DFT results

When the gas-phase reaction SiCl(CH3)3 + Si(OH)(OSiH3)3 → Si(OH)(CH3)3 + SiCl(OSiH3)3 (second reactant: a molecular model of a lone silanol; surface modeled: silica) is calculated with transition-state theory with Eckart tunneling on PBE0-D3(BJ)//ωB97X-D3(BJ) (remark: not checked against measurements; a lower saddle may exist), the base-10 logarithm of the limiting high-pressure rate constant k_∞ in cm³ molecule⁻¹ s⁻¹ at 100 °C is -31.3, the base-10 logarithm of the limiting high-pressure rate constant k_∞ in cm³ molecule⁻¹ s⁻¹ at 200 °C is -28.3, the base-10 logarithm of the limiting high-pressure rate constant k_∞ in cm³ molecule⁻¹ s⁻¹ at 300 °C is -26.4 and the base-10 logarithm of the limiting high-pressure rate constant k_∞ in cm³ molecule⁻¹ s⁻¹ at 400 °C is -24.9.